Computed values

## monoclinic LuScTa₂O₈ (lutetium scandium tantalum oxide) (P2), Mo dopant on a Ta site (MoTa) (site 1 of 2), on 1 of 4 sublattice sites
r2SCAN results
remark: doubtful: it includes the strain energy of another functional's geometry
ΔE_sub: 4.05 eV

## Sn5SiC6 (P31m), B substituting for C (site 3 of 3), 1 in 18
PBE results
remark: doubtful: it includes the strain energy of another functional's geometry
ΔE_sub: 0.34 eV

## trigonal GaIn₃SSe₃ (P3m1), P dopant on a S site (PS), on 1 of 4 sublattice sites
SevenNet-l3i5+D3(BJ) (machine-learned potential) results
ΔE_sub: 1.78 eV

## Nb2Mo2SSe7 (P3m1), Te substituting for Se (site 5 of 7), 1 in 21
LDA results
remark: doubtful: it includes the strain energy of another functional's geometry
ΔE_sub: 0.67 eV

## Sn3S2Se4 (P3m1), Br substituting for Se (site 4 of 4), 1 in 16
PBE+D3(BJ) results
remark: doubtful
ΔE_sub: -0.59 eV

## zinc-blende gallium(III) nitride, As dopant on a N site (AsN), on 1 of 27 sublattice sites
PBE results
remark: doubtful: it includes the strain energy of another functional's geometry
ΔE_sub: 3.11 eV

## trigonal Mg₂CdZnTe₄ (magnesium cadmium zinc telluride) (P3m1), Al dopant on a Cd site (AlCd), on 1 of 4 sublattice sites
rev-vdW-DF2 results
remark: doubtful: it includes the strain energy of another functional's geometry
ΔE_sub: 0.89 eV

## trigonal ordered In₀.₅Al₀.₅N (P3m1), Si dopant on a N site (SiN) (next to 3 Al and 1 In), on 1 of 18 sublattice sites
vdW-DF-C09 results
remark: doubtful: it includes the strain energy of another functional's geometry
ΔE_sub: 5.12 eV

## trigonal ordered CdS₀.₆₂₅Se₀.₃₇₅ (P3m1), I dopant on a S site (IS) (site 3 of 5), on 1 of 15 sublattice sites
PBEsol results
ΔE_sub: 0.93 eV

## trigonal HfS₂Se₂Sn (P3m1), I dopant on a S site (IS) (next to 3 Hf), on 1 of 8 sublattice sites
PBEsol results
remark: doubtful: it includes the strain energy of another functional's geometry
ΔE_sub: 0.65 eV

## Sn4As3P (Pm-3m), Sb substituting for Sn (next to 6 As), 1 in 16
LDA results
ΔE_sub: 0.21 eV

## orthorhombic CHfN₂Ti₂ (Imm2), Nb dopant on a Ti site (NbTi) (site 2 of 2), on 1 of 10 sublattice sites
r2SCAN results
ΔE_sub: 1.21 eV

## rock-salt AgCl (Fm-3m), Pb substituting for Ag, 1 in 16
PBE+D3(BJ) results
remark: doubtful: it includes the strain energy of another functional's geometry
ΔE_sub: -0.04 eV

## V2CN (P4/mmm), B substituting for C, 1 in 8
PET-MAD-S 1.6 (machine-learned potential) results
ΔE_sub: 0.03 eV

## rhombohedral GaAlO₃ (gallium aluminum oxide) (R3̄), Si dopant on an Al site (SiAl), on 1 of 8 sublattice sites
PBE results
ΔE_sub: 3.29 eV

## zinc-blende Si₀.₅Ge₀.₅, Ga dopant on a Si site (GaSi), on 1 of 16 sublattice sites
r2SCAN results
ΔE_sub: 0.15 eV

## tetragonal CdAl₂Te₄ (cadmium aluminum telluride) (I4₁/amd), Ga dopant on a Cd site (GaCd), on 1 of 4 sublattice sites
r2SCAN results
ΔE_sub: 0.86 eV

## rhombohedral Cd₆SSe₅ (R3), Mg dopant on a Cd site (MgCd) (site 3 of 4), on 1 of 12 sublattice sites
r2SCAN results
ΔE_sub: -1.41 eV

## zinc-blende gallium(III) phosphide (F4̄3m), Se dopant on a P site (SeP), on 1 of 16 sublattice sites
PBE results
ΔE_sub: 0.84 eV

## trigonal HfSTe (P3m1), As dopant on a S site (AsS), on 1 of 9 sublattice sites
PBE+D3(BJ) results
ΔE_sub: 1.85 eV

## triclinic BrMoTe₄ (P1̄), P dopant on a Te site (PTe) (site 1 of 4), on 1 of 16 sublattice sites
MACE-MPA-0+D3(BJ) (machine-learned potential) results
remark: doubtful: it relaxed to a cell whose proportions differ from the given one's by over 8%
ΔE_sub: 0.74 eV

## Na3As-type trilithium phosphide, Cd dopant on a Li site (CdLi) (9-fold site), 1-in-54 doping, with +2% equibiaxial strain parallel to (0001)
PBEsol results
remark: doubtful
ΔE_sub: 1.18 eV

## CdI2-type magnesium dibromide, Se dopant on a Br site (SeBr), 1-in-18 doping, with -0.5% equibiaxial strain parallel to (0001)
BLYP+D3(BJ) results
remark: doubtful: it includes the strain energy of another functional's geometry
ΔE_sub: 2.91 eV

## monoclinic Al₃B₅N₈ (Cm), S dopant on a N site (SN) (site 4 of 6), on 1 of 16 sublattice sites
MACE-MPA-0+D3(BJ) (machine-learned potential) results
ΔE_sub: 4.81 eV